Computed values

| compound | symmetry | case | method | remark | result |
|---|---|---|---|---|---|
| monoclinic zirconium(IV) oxide | - | interstitial N (N<sub>i</sub>), net spin 0 μB at charge +1 and 1 μB at charge 0, in a metastable form at charge +1 | DD-r2SCAN | a lower electronic state was found; one charge is never the lowest (negative U); such values missed their lab check | vertical electron photoionization energy of the defect in charge state 0 5.43 eV |
| ordered Hf<sub>0.5</sub>Zr<sub>0.5</sub>O<sub>2</sub> | No. 7 | O-site S (S<sub>O</sub>), on the O site with 2 Hf + 2 Zr neighbours at a mean 2.19 Å, net spin 1 μB at charge +5 and 0 μB at charge +4, in a metastable form at charge +4 | hybrid DFT (HSE06) | it has rearranged away from the named sites; one charge is never the lowest (negative U); an unsure charge correction; a lower structure may be missing; the host also self-traps holes; such energies were too low in their lab check | Franck-Condon photoionization energy for hole release from charge +5 3.33 eV |
| monoclinic hafnium(IV) oxide | No. 14 | complex of interstitial F and Hf-site Ca (F<sub>i</sub>–Ca<sub>Hf</sub>), net spin 1 μB at charge -2 and 0 μB at charge -3, in a metastable form at charge -2 | DFT (r2SCAN) | one charge is never the lowest (negative U); the host also self-traps holes; such energies were too low in their lab check | Franck-Condon photoionization energy for hole release from charge -2 2.75 eV |
| beta-gallium sesquioxide | No. 12 | complex of the Ga vacancy and O-site S (V<sub>Ga</sub>–S<sub>O</sub>), on the Ga site with 4 O neighbours at a mean 1.84 Å and the O site with 3 Ga neighbours at a mean 1.87 Å, net spin 1 μB at charge +2 and 0 μB at charge +1, in a metastable form at charge +1 | DFT (r2SCAN) | it has rearranged away from the named sites; one charge is never the lowest (negative U); the same atoms are lower as another defect; such energies were too low in their lab check | vertical electron photoionization energy of the defect in charge state +1 2.35 eV |